Calculated properties

We ran r²SCAN on r²SCAN+rVV10 geometries on a surface Ni atom (bonded to 5 Si, and to Cl and Ti of the adsorbate; 0.3 Å above the adsorbate-free surface's top heavy atom) beside reacted TiCl4 (split into Cl3Ti (on Ni and Si) and Cl (on Si)) on pristine NiSi(010) in the Pnma setting with b as the smallest lattice parameter (adsorption density 0.89 nm⁻²) (remark: the thin slab distorts; the surface is metastable, as it has a lower form; other products may be lower) and found that its atoms-in-molecules (AIM) charge on Ni in the ground state is -0.19 e and its Bader charge on core-ionised Ni, counting the hole's positive charge is 0.14 e.

When one Ni atom on a suspended 1H-MoS₂ monolayer having a single upper-face S vacancy, with 2% biaxial tensile strain (adsorption site on approach from below) is calculated with r²SCAN+rVV10, the Bader charge of Ni is 0.43 e, the local magnetic moment on the Ni atom from Hirshfeld partitioning is 0.00 μB, the total spin magnetic moment is 0 μB, the nearest-neighbour Ni–S distance is 2.10 Å and the nearest-neighbour Ni–Mo distance is 2.48 Å.

When Ni migration by the vacancy mechanism in HfN in Fm-3m (on N's site, paired with a vacancy of N) is calculated with r2SCAN meta-GGA, the Bader charge on Ni at the saddle point is -1.02 e, the magnetic moment of Ni at the transition state is 0.0 μB, the V_rel (saddle point) is 12.3 Å³, the closest Ni-Hf contact in the saddle-point configuration is 2.16 Å and the closest Ni-N contact in the saddle-point configuration is 2.28 Å.

We ran r²SCAN+rVV10 on lone nickel adatom on suspended monolayer 1H-WSe₂ with a tungsten monovacancy (at its adsorption site for approach from above) and found that its Bader charge of Ni is 0.39 e, its local magnetic moment on the Ni atom from Hirshfeld partitioning is 0.00 μB, its total spin magnetic moment is 0 μB, its nearest-neighbour Ni–Se distance is 2.32 Å and its nearest-neighbour Ni–W distance is 2.86 Å.

When a surface Ni atom (bonded to 6 Al and 4 Ni, and to Cl of the adsorbate; 0.2 Å below the adsorbate-free surface's top heavy atom; one of 2 alike) beside reacted SnCl4 (split into Cl3Sn (on Al and Ni) and Cl (on Al and Ni)) on bare NiAl(110) (coverage 1.08 per nm²) is calculated with r²SCAN on r²SCAN+rVV10 geometries (remark: other products may be lower), the atoms-in-molecules (AIM) charge on Ni in the ground state is -1.34 e, the Bader charge on core-ionised Ni, counting the hole's positive charge is -0.59 e and the CLS_max − CLS_min for Ni 2p3/2 over like atoms (initial state) is 0.06 eV.

When lone nickel adatom on suspended monolayer 1H-TaS₂ with a tantalum monovacancy (at its final position after adsorption) is calculated with rev-vdW-DF2, the Bader charge of Ni is 0.40 e, the local magnetic moment on the Ni atom from Hirshfeld partitioning is 0.00 μB, the total spin magnetic moment is 0 μB, the nearest-neighbour Ni–S distance is 2.25 Å and the nearest-neighbour Ni–Ta distance is 2.79 Å.

We ran r²SCAN+rVV10 on Ni adatom on a free-standing 1T-PtSe₂ monolayer containing a single top-layer Se vacancy (at its adsorption site for approach from above) and found that its Bader charge of Ni is 0.38 e, its local magnetic moment on the Ni atom from Hirshfeld partitioning is 0.44 μB, its total spin magnetic moment is 0 μB and its nearest-neighbour Ni–Pt distance is 2.41 Å.

When Ni diffusion by exchange with a vacancy in cubic Al₃Sc (scandium trialuminide) in #221 (substitutional on the Al site, paired with V_Al) is calculated with r2SCAN meta-GGA, the net atomic charge of Ni from Bader analysis, lowest-energy state is -1.18 e, the Ni magnetic moment in the lowest-energy configuration is 0.0 μB, the relaxation volume in the lowest-energy state is -6.8 Å³, the d_min(Ni-Al) in the lowest-energy configuration is 2.74 Å and the d_min(Ni-Sc) in the lowest-energy configuration is 2.91 Å.